LDA run on K2PbSe2O8 (R-3m) finished: atomic volume = 14 A^3/atom
r²SCAN run on Rb2NaLiBr4 (P4mm) finished: formation energy per atom = -1.9 eV per atom
MS0 run on HgMg3Te3Se (R3m) finished: formation energy per atom = -0.9 eV per atom
r²SCAN run on NbVIr2 (P4/mmm) finished: basal-plane resistivity scaling figure of merit (ρ_0λ) = 5.567 10⁻¹⁶ Ω m², ρλ figure of merit for c-axis transport = 18.50 10⁻¹⁶ Ω m²